Within GGA-PBEsol, Fe2MnNi2 (I4mm) (remark: doubtful) is found to have a ΔE_f of 0.00 eV atom⁻¹.

Within DFT-LDA, Sn2GeSeTe2 (P3m1) is found to have a ΔE_f of -0.22 eV atom⁻¹.

Within GGA-PBEsol, an ultrathin sheet of MnGaAlSe4 (remark: doubtful: it includes the strain energy of another functional's geometry) is found to have a ΔE_f of -0.45 eV atom⁻¹.

Within GGA-PBEsol, RhAl2 (Fm-3m) is found to have a ΔE_f of -0.65 eV atom⁻¹.

CaCl2 (Fm-3m) was studied in PET-MAD-S 1.6 (machine-learned potential), where its ΔE_f equals -2.71 eV atom⁻¹. Experimentally, CaCl2 (Pnnm) has a formation enthalpy of -795 kJ/mol (298.15 K).

Within optB88-vdW, Ru6PbGe (P-6m2) (remark: doubtful: it includes the strain energy of another functional's geometry) is found to have a ΔE_f of 0.47 eV atom⁻¹.

Within LAK, Ag3Al (Fm-3m) is found to have a ΔE_f of 0.08 eV atom⁻¹.

Within GGA-PBE, GaAl2P3 (Cm) is found to have a ΔE_f of -0.56 eV atom⁻¹.